Relaxed structures from a DFT study of Nb on Mo's site at the ⟨100⟩ edge dislocation in Mo (Im-3m)

They can include metastable forms and reference structures, such as a clean host or a free molecule. Learned potentials proposed many of the starting structures, and made any amorphous part.

The defect in the dipole's cell (Mo587Nb), relaxed in PBEsol with the first 380 atoms held:
588
Lattice="33.1361 0 0 0.0801 30.9729 2.2131 0 0 8.8525" pbc="T T T"
Mo 2.434 0.115 2.214
Mo 15.677 0.063 2.215
Mo 5.752 0.269 2.214
Mo 12.323 0.321 2.215
Mo 9.05 0.395 2.215
Mo 17.471 2.063 2.214
Mo 3.99 2.324 2.214
Mo 14.122 2.3 2.215
Mo 7.349 2.524 2.214
Mo 10.694 2.629 2.215
Mo 15.973 4.303 2.215
Mo 5.458 4.538 2.214
Mo 12.685 4.525 2.216
Mo 8.857 4.796 2.215
Mo 11.289 6.626 2.218
Mo 14.548 6.554 2.215
Mo 6.757 6.777 2.215
Mo 13.34 8.846 2.216
Mo 7.712 9.121 2.216
Mo 10.466 9.086 2.216
Mo 14.979 11.032 2.215
Mo 12.019 11.245 2.215
Mo 6.087 11.284 2.215
Mo 9.059 11.44 2.216
Mo 16.539 13.212 2.215
Mo 13.554 13.409 2.215
Mo 4.524 13.46 2.214
Mo 7.526 13.598 2.215
Mo 10.556 13.59 2.215
Mo 18.055 15.391 2.215
Mo 2.993 15.645 2.214
Mo 15.066 15.583 2.214
Mo 6.005 15.781 2.215
Mo 9.036 15.83 2.215
Mo 12.066 15.757 2.214
Mo 19.566 17.566 2.213
Mo 1.456 17.835 2.215
Mo 16.581 17.763 2.214
Mo 13.58 17.935 2.214
Mo 4.477 17.969 2.215
Mo 10.555 18.044 2.214
Mo 7.514 18.054 2.215
Mo 24.062 19.534 2.213
Mo 21.101 19.73 2.213
Mo 27.034 19.691 2.214
Mo 18.141 19.942 2.214
Mo 30.007 19.87 2.215
Mo 33.016 20.023 2.215
Mo 15.141 20.119 2.214
Mo 2.918 20.157 2.215
Mo 12.102 20.246 2.214
Mo 5.977 20.26 2.215
Mo 9.043 20.297 2.214
Mo 22.655 21.888 2.212
Mo 25.409 21.853 2.213
Mo 28.334 22.049 2.214
Mo 19.781 22.128 2.212
Mo 31.36 22.201 2.214
Mo 1.3 22.333 2.214
Mo 16.776 22.287 2.213
Mo 4.4 22.446 2.214
Mo 13.705 22.431 2.213
Mo 7.506 22.517 2.214
Mo 10.61 22.515 2.213
Mo 26.363 24.197 2.214
Mo 21.832 24.349 2.211
Mo 18.573 24.421 2.213
Mo 29.548 24.352 2.214
Mo 32.73 24.48 2.214
Mo 2.761 24.602 2.214
Mo 15.397 24.58 2.213
Mo 5.925 24.702 2.214
Mo 9.081 24.747 2.214
Mo 12.236 24.702 2.214
Mo 24.264 26.178 2.214
Mo 20.435 26.449 2.213
Mo 27.663 26.436 2.214
Mo 30.955 26.588 2.214
Mo 1.064 26.721 2.214
Mo 17.148 26.671 2.214
Mo 4.29 26.847 2.214
Mo 13.915 26.841 2.214
Mo 7.504 26.938 2.214
Mo 10.705 26.945 2.214
Mo 22.427 28.345 2.214
Mo 25.771 28.451 2.214
Mo 29.13 28.65 2.214
Mo 18.998 28.674 2.214
Mo 32.45 28.802 2.214
Mo 2.599 28.945 2.214
Mo 15.65 28.911 2.214
Mo 5.874 29.08 2.214
Mo 12.366 29.101 2.214
Mo 9.124 29.161 2.214
Mo 20.797 30.653 2.214
Mo 17.444 30.911 2.214
Mo 4.091 0.192 4.427
Mo 13.983 0.196 4.428
Mo 7.407 0.346 4.428
Mo 10.68 0.395 4.428
Mo 15.801 2.174 4.428
Mo 5.661 2.414 4.427
Mo 12.339 2.514 4.428
Mo 9 2.595 4.428
Mo 14.342 4.405 4.428
Mo 7.144 4.661 4.428
Mo 10.455 4.899 4.429
Mo 16.128 6.475 4.428
Mo 12.932 6.615 4.43
Mo 5.148 6.69 4.428
Mo 8.415 6.878 4.427
Mo 14.824 8.769 4.429
Mo 11.86 8.926 4.429
Mo 6.259 9.002 4.428
Mo 9.098 9.301 4.43
Mo 16.474 10.94 4.428
Mo 13.495 11.123 4.428
Mo 4.602 11.191 4.428
Mo 7.555 11.398 4.428
Mo 10.557 11.389 4.429
Mo 15.046 13.31 4.428
Mo 6.022 13.54 4.428
Mo 12.062 13.508 4.428
Mo 9.043 13.622 4.428
Mo 16.56 15.487 4.427
Mo 4.498 15.715 4.428
Mo 13.567 15.676 4.427
Mo 7.518 15.821 4.428
Mo 10.553 15.811 4.428
Mo 21.059 17.467 4.427
Mo 18.075 17.664 4.427
Mo 33.089 17.759 4.428
Mo 2.965 17.906 4.428
Mo 15.084 17.856 4.427
Mo 5.994 18.022 4.428
Mo 12.071 18.002 4.427
Mo 9.035 18.062 4.428
Mo 22.563 19.585 4.426
Mo 25.565 19.577 4.427
Mo 28.519 19.783 4.427
Mo 19.626 19.851 4.427
Mo 31.508 19.949 4.428
Mo 16.647 20.034 4.427
Mo 1.396 20.094 4.428
Mo 4.446 20.214 4.428
Mo 13.624 20.189 4.427
Mo 7.51 20.289 4.427
Mo 10.575 20.283 4.427
Mo 24.022 21.673 4.425
Mo 21.261 22.048 4.425
Mo 26.861 21.973 4.427
Mo 29.839 22.131 4.427
Mo 18.297 22.206 4.426
Mo 32.895 22.269 4.428
Mo 2.85 22.392 4.428
Mo 15.249 22.365 4.427
Mo 5.954 22.488 4.427
Mo 9.06 22.527 4.427
Mo 12.161 22.481 4.427
Mo 24.705 24.096 4.428
Mo 27.972 24.284 4.427
Mo 20.189 24.36 4.425
Mo 31.15 24.417 4.427
Mo 1.182 24.542 4.427
Mo 16.993 24.499 4.427
Mo 13.82 24.648 4.426
Mo 4.346 24.657 4.427
Mo 7.506 24.734 4.427
Mo 10.661 24.736 4.427
Mo 22.665 26.076 4.426
Mo 25.977 26.314 4.427
Mo 29.329 26.518 4.427
Mo 18.779 26.569 4.427
Mo 32.583 26.655 4.427
Mo 2.68 26.786 4.427
Mo 15.537 26.76 4.427
Mo 5.898 26.898 4.427
Mo 12.31 26.905 4.427
Mo 9.107 26.956 4.427
Mo 24.12 28.38 4.427
Mo 20.781 28.46 4.426
Mo 27.459 28.56 4.428
Mo 30.798 28.727 4.428
Mo 17.319 28.801 4.427
Mo 0.96 28.874 4.427
Mo 4.24 29.016 4.427
Mo 14.005 29.014 4.428
Mo 7.503 29.132 4.427
Mo 10.745 29.151 4.428
Mo 19.138 30.778 4.427
Mo 2.434 0.115 6.641
Mo 15.677 0.063 6.641
Mo 5.753 0.269 6.64
Mo 12.323 0.321 6.641
Mo 9.05 0.395 6.641
Mo 17.471 2.063 6.641
Mo 3.99 2.324 6.64
Mo 14.122 2.3 6.641
Mo 7.349 2.524 6.641
Mo 10.694 2.629 6.641
Mo 15.973 4.303 6.641
Mo 5.458 4.538 6.64
Mo 12.685 4.525 6.642
Mo 8.857 4.797 6.641
Mo 11.289 6.626 6.643
Mo 14.548 6.554 6.642
Mo 6.757 6.777 6.641
Mo 13.34 8.846 6.643
Mo 7.712 9.121 6.642
Mo 10.466 9.086 6.643
Mo 14.979 11.032 6.641
Mo 12.019 11.245 6.641
Mo 6.087 11.284 6.641
Mo 9.059 11.44 6.642
Mo 16.539 13.212 6.641
Mo 13.554 13.409 6.641
Mo 4.524 13.46 6.64
Mo 7.526 13.598 6.641
Mo 10.556 13.59 6.641
Mo 18.055 15.391 6.641
Mo 2.993 15.645 6.641
Mo 15.066 15.583 6.64
Mo 6.005 15.781 6.641
Mo 9.036 15.83 6.641
Mo 12.066 15.757 6.641
Mo 19.566 17.566 6.64
Mo 1.456 17.835 6.641
Mo 16.581 17.763 6.64
Mo 13.58 17.935 6.64
Mo 4.477 17.969 6.641
Mo 10.555 18.044 6.64
Mo 7.514 18.054 6.641
Mo 24.062 19.534 6.639
Mo 21.101 19.73 6.64
Mo 27.034 19.691 6.64
Mo 18.141 19.942 6.64
Mo 30.007 19.87 6.641
Mo 33.016 20.023 6.641
Mo 15.141 20.119 6.64
Mo 2.918 20.157 6.641
Mo 12.102 20.246 6.64
Mo 5.977 20.26 6.641
Mo 9.043 20.297 6.64
Mo 22.655 21.888 6.638
Mo 25.409 21.853 6.639
Mo 28.334 22.049 6.641
Mo 19.781 22.128 6.638
Mo 31.36 22.201 6.641
Mo 1.3 22.333 6.641
Mo 16.776 22.287 6.639
Mo 4.4 22.446 6.641
Mo 13.705 22.431 6.64
Mo 7.506 22.517 6.64
Mo 10.61 22.515 6.64
Mo 26.363 24.197 6.64
Mo 21.832 24.348 6.638
Mo 18.573 24.421 6.639
Mo 29.548 24.352 6.64
Mo 32.73 24.48 6.64
Mo 2.761 24.602 6.641
Mo 15.397 24.58 6.64
Mo 5.925 24.702 6.64
Mo 9.081 24.747 6.64
Mo 12.236 24.702 6.64
Mo 24.264 26.178 6.64
Mo 20.435 26.449 6.639
Mo 27.662 26.436 6.641
Mo 30.955 26.588 6.64
Mo 1.064 26.721 6.64
Mo 17.148 26.671 6.64
Mo 4.29 26.847 6.64
Mo 13.915 26.841 6.64
Mo 7.504 26.938 6.64
Mo 10.705 26.945 6.64
Mo 22.427 28.345 6.64
Mo 25.771 28.451 6.64
Mo 29.13 28.65 6.641
Mo 18.998 28.674 6.64
Mo 32.45 28.802 6.641
Mo 2.599 28.945 6.64
Mo 15.65 28.911 6.64
Mo 5.874 29.08 6.64
Mo 12.366 29.101 6.641
Mo 9.124 29.161 6.64
Mo 20.797 30.653 6.64
Mo 17.444 30.911 6.64
Mo 4.091 0.192 8.854
Mo 13.983 0.196 8.854
Mo 7.407 0.346 8.854
Mo 10.68 0.395 8.855
Mo 15.801 2.174 8.855
Mo 5.661 2.414 8.854
Mo 12.339 2.514 8.855
Mo 9 2.595 8.855
Mo 14.341 4.405 8.855
Mo 7.144 4.661 8.855
Mo 10.456 4.897 8.856
Mo 16.128 6.475 8.855
Mo 12.932 6.615 8.857
Mo 5.148 6.69 8.855
Mo 8.415 6.878 8.854
Mo 14.824 8.769 8.856
Mo 11.86 8.926 8.856
Mo 6.259 9.002 8.855
Mo 9.098 9.301 8.856
Mo 16.474 10.94 8.855
Mo 13.495 11.123 8.855
Mo 4.602 11.192 8.854
Mo 7.555 11.398 8.854
Mo 10.557 11.389 8.855
Mo 15.046 13.31 8.855
Mo 6.022 13.54 8.855
Mo 12.062 13.508 8.855
Mo 9.043 13.622 8.855
Mo 16.56 15.487 8.854
Mo 4.498 15.715 8.855
Mo 13.567 15.676 8.854
Mo 7.518 15.821 8.855
Mo 10.553 15.811 8.854
Mo 21.059 17.467 8.853
Mo 18.075 17.664 8.854
Mo 33.089 17.759 8.855
Mo 2.965 17.906 8.854
Mo 15.084 17.856 8.854
Mo 5.994 18.022 8.855
Mo 12.071 18.002 8.854
Mo 9.035 18.062 8.854
Mo 22.563 19.585 8.853
Mo 25.565 19.577 8.854
Mo 28.519 19.783 8.854
Mo 19.626 19.851 8.853
Mo 31.508 19.949 8.854
Mo 16.647 20.034 8.854
Mo 1.396 20.094 8.855
Mo 4.446 20.214 8.854
Mo 13.624 20.189 8.854
Mo 7.51 20.289 8.854
Mo 10.575 20.283 8.854
Mo 24.022 21.673 8.852
Mo 21.261 22.048 8.852
Mo 26.862 21.973 8.853
Mo 29.839 22.131 8.854
Mo 18.297 22.206 8.853
Mo 32.895 22.269 8.854
Mo 2.85 22.392 8.854
Mo 15.249 22.365 8.853
Mo 5.954 22.488 8.854
Mo 9.06 22.527 8.854
Mo 12.161 22.481 8.854
Mo 24.705 24.096 8.854
Mo 27.972 24.284 8.854
Mo 20.189 24.36 8.852
Mo 31.15 24.417 8.854
Mo 1.182 24.542 8.854
Mo 16.992 24.499 8.854
Mo 13.82 24.648 8.853
Mo 4.346 24.657 8.854
Mo 7.506 24.734 8.854
Mo 10.661 24.736 8.853
Mo 22.666 26.076 8.853
Mo 25.977 26.314 8.854
Mo 29.329 26.518 8.854
Mo 18.779 26.569 8.853
Mo 32.583 26.655 8.854
Mo 2.68 26.786 8.854
Mo 15.537 26.76 8.854
Mo 5.898 26.898 8.854
Mo 12.31 26.905 8.854
Mo 9.107 26.956 8.854
Mo 24.121 28.38 8.854
Mo 20.781 28.46 8.853
Mo 27.459 28.56 8.855
Mo 30.798 28.727 8.854
Mo 17.319 28.801 8.854
Mo 0.96 28.874 8.854
Mo 4.24 29.016 8.854
Mo 14.005 29.014 8.854
Mo 7.503 29.132 8.854
Mo 10.745 29.151 8.854
Mo 19.138 30.778 8.854
Mo 23.996 1.813 2.215
Mo 20.754 1.873 2.214
Mo 27.247 1.891 2.215
Mo 30.522 2.028 2.215
Mo 0.671 2.171 2.214
Mo 22.415 4.029 2.215
Mo 25.616 4.031 2.212
Mo 19.205 4.133 2.215
Mo 28.831 4.123 2.212
Mo 32.057 4.252 2.215
Mo 2.166 4.386 2.214
Mo 24.036 6.225 2.212
Mo 20.882 6.272 2.215
Mo 27.195 6.265 2.208
Mo 17.723 6.394 2.215
Mo 30.363 6.37 2.211
Mo 0.392 6.494 2.215
Mo 3.573 6.622 2.214
Mo 19.413 8.543 2.215
Mo 22.505 8.459 2.216
Mo 25.604 8.458 2.2
Mo 28.731 8.53 2.2
Mo 31.826 8.642 2.215
Mo 16.343 8.687 2.215
Mo 1.763 8.773 2.214
Mo 4.788 8.926 2.214
Mo 21.016 10.729 2.215
Mo 24.075 10.679 2.212
Mo 27.144 10.723 2.209
Mo 30.206 10.82 2.212
Mo 17.979 10.856 2.215
Mo 0.106 10.952 2.214
Mo 3.114 11.105 2.214
Mo 22.565 12.931 2.215
Mo 25.606 12.926 2.212
Mo 19.54 13.04 2.215
Mo 28.645 13.011 2.211
Mo 31.665 13.14 2.214
Mo 1.532 13.296 2.214
Mo 24.084 15.145 2.214
Mo 21.055 15.218 2.214
Mo 27.115 15.197 2.214
Mo 30.128 15.33 2.215
Mo 33.129 15.488 2.214
Mo 22.564 17.385 2.213
Mo 25.594 17.377 2.214
Mo 28.597 17.516 2.215
Mo 31.589 17.681 2.215
Mo 24.07 30.579 2.214
Mo 27.368 30.704 2.215
Mo 30.687 30.858 2.214
Mo 0.778 0.037 4.427
Mo 22.374 1.822 4.427
Mo 25.617 1.841 4.427
Mo 19.114 1.96 4.427
Mo 28.881 1.957 4.428
Mo 32.163 2.098 4.427
Mo 2.323 2.246 4.427
Mo 24.014 4.019 4.428
Mo 20.811 4.068 4.428
Mo 27.222 4.071 4.427
Mo 17.583 4.214 4.428
Mo 30.439 4.189 4.427
Mo 0.538 4.319 4.428
Mo 3.791 4.456 4.427
Mo 22.453 6.237 4.428
Mo 25.603 6.225 4.428
Mo 19.299 6.325 4.428
Mo 28.786 6.303 4.427
Mo 31.944 6.431 4.428
Mo 1.972 6.557 4.427
Mo 24.05 8.447 4.428
Mo 20.955 8.493 4.428
Nb 27.167 8.486 4.428
Mo 17.871 8.609 4.428
Mo 30.281 8.583 4.427
Mo 0.231 8.705 4.427
Mo 3.282 8.844 4.428
Mo 22.541 10.693 4.428
Mo 25.601 10.701 4.428
Mo 19.495 10.786 4.428
Mo 28.684 10.777 4.427
Mo 31.731 10.882 4.427
Mo 1.615 11.026 4.427
Mo 24.086 12.911 4.427
Mo 21.05 12.973 4.428
Mo 27.127 12.959 4.427
Mo 18.036 13.118 4.428
Mo 30.155 13.066 4.427
Mo 0.031 13.216 4.427
Mo 3.028 13.378 4.427
Mo 22.566 15.166 4.427
Mo 25.602 15.155 4.427
Mo 19.553 15.299 4.428
Mo 28.623 15.261 4.427
Mo 31.629 15.409 4.428
Mo 1.493 15.567 4.427
Mo 24.077 17.353 4.427
Mo 27.098 17.435 4.427
Mo 30.093 17.597 4.428
Mo 22.44 30.578 4.427
Mo 25.713 30.627 4.428
Mo 29.03 30.78 4.428
Mo 32.343 30.935 4.427
Mo 23.996 1.813 6.64
Mo 20.754 1.873 6.641
Mo 27.247 1.891 6.641
Mo 30.522 2.028 6.64
Mo 0.671 2.171 6.641
Mo 22.415 4.028 6.641
Mo 25.616 4.031 6.643
Mo 19.205 4.133 6.641
Mo 28.831 4.123 6.643
Mo 32.057 4.252 6.64
Mo 2.166 4.386 6.64
Mo 24.036 6.225 6.644
Mo 20.882 6.272 6.641
Mo 27.195 6.265 6.646
Mo 17.723 6.394 6.642
Mo 30.363 6.371 6.643
Mo 0.392 6.493 6.641
Mo 3.573 6.622 6.641
Mo 19.413 8.543 6.642
Mo 22.505 8.459 6.64
Mo 31.826 8.642 6.639
Mo 16.343 8.687 6.642
Mo 1.763 8.773 6.64
Mo 4.788 8.926 6.641
Mo 21.016 10.729 6.641
Mo 24.075 10.679 6.643
Mo 27.144 10.724 6.645
Mo 30.206 10.82 6.642
Mo 17.979 10.856 6.641
Mo 0.106 10.952 6.64
Mo 3.114 11.105 6.64
Mo 22.565 12.931 6.64
Mo 25.606 12.926 6.642
Mo 19.54 13.04 6.641
Mo 28.645 13.011 6.642
Mo 31.665 13.14 6.64
Mo 1.532 13.295 6.64
Mo 24.084 15.145 6.639
Mo 21.055 15.218 6.641
Mo 27.115 15.197 6.64
Mo 30.128 15.33 6.64
Mo 33.129 15.487 6.641
Mo 22.564 17.385 6.64
Mo 25.594 17.378 6.64
Mo 28.597 17.516 6.641
Mo 31.589 17.68 6.641
Mo 24.071 30.579 6.64
Mo 27.368 30.704 6.641
Mo 30.687 30.858 6.641
Mo 25.604 8.458 6.655
Mo 28.731 8.53 6.654
Mo 0.778 0.037 8.854
Mo 22.374 1.822 8.854
Mo 25.616 1.839 8.854
Mo 19.115 1.961 8.854
Mo 28.882 1.955 8.854
Mo 32.162 2.099 8.854
Mo 2.322 2.247 8.853
Mo 24.012 4.015 8.854
Mo 20.81 4.068 8.854
Mo 27.222 4.069 8.854
Mo 17.583 4.215 8.854
Mo 30.441 4.186 8.854
Mo 0.539 4.319 8.854
Mo 3.792 4.456 8.853
Mo 22.458 6.238 8.855
Mo 25.614 6.234 8.854
Mo 19.299 6.326 8.855
Mo 28.775 6.311 8.853
Mo 31.939 6.431 8.854
Mo 1.972 6.557 8.854
Mo 24.062 8.447 8.854
Mo 20.96 8.493 8.854
Mo 27.167 8.487 8.854
Mo 17.872 8.609 8.855
Mo 30.269 8.583 8.853
Mo 0.225 8.705 8.853
Mo 3.281 8.844 8.854
Mo 22.545 10.692 8.854
Mo 25.611 10.692 8.854
Mo 19.495 10.786 8.854
Mo 28.675 10.768 8.853
Mo 31.726 10.881 8.853
Mo 1.614 11.026 8.854
Mo 24.085 12.914 8.853
Mo 21.049 12.973 8.854
Mo 27.127 12.96 8.853
Mo 18.036 13.118 8.854
Mo 30.157 13.07 8.853
Mo 0.032 13.217 8.853
Mo 3.028 13.378 8.853
Mo 22.567 15.165 8.853
Mo 25.602 15.157 8.853
Mo 19.553 15.299 8.854
Mo 28.623 15.262 8.853
Mo 31.629 15.409 8.854
Mo 1.493 15.567 8.854
Mo 24.077 17.353 8.853
Mo 27.098 17.436 8.853
Mo 30.093 17.597 8.854
Mo 22.44 30.578 8.853
Mo 25.713 30.627 8.853
Mo 29.03 30.78 8.854
Mo 32.343 30.935 8.854

The defect in the perfect supercell (Mo251Nb), relaxed in PBEsol with the first 46 atoms held:
252
Lattice="21.9088 0 0 10.9544 19.9182 0 0 0 8.8525" pbc="T T T"
Mo 10.954 2.213 0
Mo 10.954 6.639 0
Mo 9.39 8.853 0
Mo 12.519 8.853 0
Mo 17.214 11.066 0
Mo 20.344 11.066 0
Mo 23.474 11.066 0
Mo 26.604 11.066 0
Mo 21.909 13.279 0
Mo 21.909 17.705 0
Mo 10.954 0 2.213
Mo 10.954 4.426 2.213
Mo 9.39 6.639 2.213
Mo 12.519 6.639 2.213
Mo 7.825 8.853 2.213
Mo 10.954 8.853 2.213
Mo 14.084 8.853 2.213
Mo 18.779 11.066 2.213
Mo 21.909 11.066 2.213
Mo 25.039 11.066 2.213
Mo 20.344 13.279 2.213
Mo 23.474 13.279 2.213
Mo 21.909 15.492 2.213
Mo 10.954 2.213 4.426
Mo 10.954 6.639 4.426
Mo 9.39 8.853 4.426
Mo 12.519 8.853 4.426
Mo 17.214 11.066 4.426
Mo 20.344 11.066 4.426
Mo 23.474 11.066 4.426
Mo 26.604 11.066 4.426
Mo 21.909 13.279 4.426
Mo 21.909 17.705 4.426
Mo 10.954 0 6.639
Mo 10.954 4.426 6.639
Mo 9.39 6.639 6.639
Mo 12.519 6.639 6.639
Mo 7.825 8.853 6.639
Mo 10.954 8.853 6.639
Mo 14.084 8.853 6.639
Mo 18.779 11.066 6.639
Mo 21.909 11.066 6.639
Mo 25.039 11.066 6.639
Mo 20.344 13.279 6.639
Mo 23.474 13.279 6.639
Mo 21.909 15.492 6.639
Nb 0 0.001 0
Mo 3.14 0 0
Mo 6.264 0 0
Mo 9.39 0 0
Mo 12.518 0 0
Mo 15.644 0 -0.001
Mo 18.769 0 0
Mo 1.576 2.228 0
Mo 4.7 2.215 0
Mo 7.826 2.214 0
Mo 14.082 2.214 0
Mo 17.208 2.215 0
Mo 20.333 2.229 0
Mo 3.129 4.426 0
Mo 6.26 4.427 0
Mo 9.389 4.426 0
Mo 12.519 4.426 0
Mo 15.649 4.427 0
Mo 18.78 4.425 0
Mo 21.909 4.432 0
Mo 4.696 6.642 0
Mo 7.826 6.64 0
Mo 14.083 6.64 0
Mo 17.213 6.641 0
Mo 20.343 6.642 0
Mo 23.474 6.642 0
Mo 6.26 8.853 0
Mo 15.649 8.852 0
Mo 18.779 8.854 0
Mo 21.909 8.854 0
Mo 25.039 8.854 0
Mo 7.825 11.065 0
Mo 10.954 11.065 0
Mo 14.084 11.065 0
Mo 9.389 13.277 0
Mo 12.52 13.277 0
Mo 15.65 13.277 0
Mo 18.78 13.278 0
Mo 25.038 13.278 0
Mo 28.167 13.277 0
Mo 10.954 15.487 0
Mo 14.083 15.494 0
Mo 17.214 15.492 0
Mo 20.344 15.492 0
Mo 23.474 15.492 0
Mo 26.604 15.492 0
Mo 29.734 15.494 -0.001
Mo 12.53 17.69 0
Mo 15.655 17.704 0
Mo 18.781 17.704 0
Mo 25.037 17.705 0
Mo 28.163 17.704 0
Mo 31.287 17.691 0
Mo 1.575 0.001 2.227
Mo 4.701 0 2.212
Mo 7.827 0 2.213
Mo 14.082 0 2.213
Mo 17.208 0 2.212
Mo 20.333 0 2.227
Mo 3.133 2.216 2.216
Mo 6.261 2.214 2.213
Mo 9.39 2.213 2.213
Mo 12.518 2.213 2.213
Mo 15.647 2.214 2.213
Mo 18.776 2.216 2.215
Mo 21.909 2.221 2.218
Mo 4.696 4.428 2.213
Mo 7.825 4.427 2.213
Mo 14.083 4.427 2.213
Mo 17.213 4.428 2.213
Mo 20.343 4.432 2.215
Mo 23.474 4.432 2.215
Mo 6.26 6.64 2.213
Mo 15.649 6.64 2.213
Mo 18.778 6.641 2.212
Mo 21.909 6.643 2.213
Mo 25.039 6.641 2.213
Mo 17.213 8.854 2.213
Mo 20.344 8.854 2.213
Mo 23.474 8.854 2.213
Mo 26.604 8.854 2.213
Mo 6.26 11.065 2.213
Mo 9.389 11.065 2.213
Mo 12.52 11.065 2.213
Mo 15.649 11.065 2.213
Mo 7.824 13.278 2.212
Mo 10.955 13.276 2.213
Mo 14.085 13.278 2.212
Mo 17.214 13.279 2.213
Mo 26.603 13.279 2.213
Mo 9.389 15.487 2.215
Mo 12.52 15.486 2.215
Mo 15.65 15.491 2.213
Mo 18.78 15.492 2.213
Mo 25.038 15.492 2.213
Mo 28.168 15.491 2.212
Mo 10.954 17.697 2.218
Mo 14.088 17.703 2.215
Mo 17.215 17.705 2.213
Mo 20.344 17.705 2.213
Mo 23.473 17.705 2.213
Mo 26.602 17.705 2.213
Mo 29.73 17.703 2.215
Mo 0 0.001 4.426
Mo 3.128 0.001 4.426
Mo 6.259 0 4.426
Mo 9.39 0 4.426
Mo 12.519 0 4.426
Mo 15.649 0 4.426
Mo 18.781 0 4.426
Mo 1.565 2.221 4.426
Mo 4.696 2.214 4.426
Mo 7.825 2.214 4.426
Mo 14.083 2.213 4.426
Mo 17.213 2.214 4.426
Mo 20.343 2.221 4.426
Mo 3.131 4.429 4.426
Mo 6.26 4.427 4.426
Mo 9.389 4.426 4.426
Mo 12.519 4.426 4.426
Mo 15.648 4.427 4.426
Mo 18.778 4.429 4.426
Mo 21.909 4.434 4.426
Mo 4.696 6.641 4.426
Mo 7.825 6.64 4.426
Mo 14.084 6.64 4.426
Mo 17.213 6.641 4.426
Mo 20.343 6.643 4.426
Mo 23.475 6.643 4.426
Mo 6.26 8.853 4.426
Mo 15.649 8.853 4.426
Mo 18.778 8.854 4.426
Mo 21.909 8.854 4.426
Mo 25.039 8.854 4.426
Mo 7.824 11.066 4.426
Mo 10.954 11.065 4.426
Mo 14.085 11.065 4.426
Mo 9.389 13.276 4.426
Mo 12.52 13.276 4.426
Mo 15.65 13.278 4.426
Mo 18.779 13.279 4.426
Mo 25.039 13.279 4.426
Mo 28.168 13.278 4.426
Mo 10.955 15.485 4.426
Mo 14.085 15.49 4.426
Mo 17.215 15.492 4.426
Mo 20.344 15.492 4.426
Mo 23.474 15.492 4.426
Mo 26.603 15.492 4.426
Mo 29.732 15.49 4.426
Mo 12.52 17.698 4.426
Mo 15.65 17.705 4.426
Mo 18.78 17.705 4.426
Mo 25.038 17.705 4.426
Mo 28.167 17.705 4.426
Mo 31.298 17.698 4.426
Mo 1.576 0.001 6.625
Mo 4.701 0 6.64
Mo 7.826 0 6.639
Mo 14.082 0 6.639
Mo 17.208 0 6.64
Mo 20.334 0.001 6.625
Mo 3.133 2.216 6.637
Mo 6.261 2.214 6.64
Mo 9.39 2.213 6.639
Mo 12.519 2.213 6.639
Mo 15.648 2.214 6.639
Mo 18.776 2.216 6.636
Mo 21.909 2.222 6.634
Mo 4.696 4.428 6.64
Mo 7.825 4.427 6.639
Mo 14.083 4.427 6.639
Mo 17.213 4.428 6.639
Mo 20.343 4.433 6.637
Mo 23.475 4.432 6.637
Mo 6.26 6.64 6.639
Mo 15.648 6.64 6.639
Mo 18.778 6.641 6.64
Mo 21.909 6.643 6.639
Mo 25.039 6.641 6.64
Mo 17.214 8.854 6.639
Mo 20.344 8.854 6.639
Mo 23.474 8.854 6.639
Mo 26.604 8.854 6.639
Mo 6.259 11.065 6.639
Mo 9.389 11.065 6.639
Mo 12.52 11.064 6.639
Mo 15.649 11.065 6.639
Mo 7.824 13.279 6.64
Mo 10.954 13.277 6.639
Mo 14.085 13.278 6.64
Mo 17.214 13.279 6.639
Mo 26.603 13.279 6.639
Mo 9.389 15.487 6.637
Mo 12.52 15.487 6.637
Mo 15.65 15.491 6.639
Mo 18.78 15.492 6.639
Mo 25.038 15.492 6.639
Mo 28.168 15.491 6.639
Mo 10.955 17.698 6.634
Mo 14.088 17.703 6.637
Mo 17.216 17.705 6.639
Mo 20.345 17.705 6.639
Mo 23.473 17.705 6.639
Mo 26.602 17.705 6.639
Mo 29.73 17.703 6.637
